[PBEsol ΔSCF on r2SCAN+rVV10 geometries] (110) surface of molybdenum with a 2×1 superstructure of oxygen in threefold hollows at half-monolayer coverage, surface Mo atom (bonded to O and 10 Mo, and to C of the adsorbate; 1.1 Å below the adsorbate-free surface's top heavy atom; one of 3 alike) beside intact adsorbed C2H4, 0.89 nm⁻² coverage (remark: a bond of the surface opens): binding energy of the Mo 3d5/2 photoemission line (zero at the Fermi level, calibrated using one measured line) = 228.04 eV, Mo 3d5/2 chemical shift referenced to the substrate's own Mo 3d5/2 line = 0.15 eV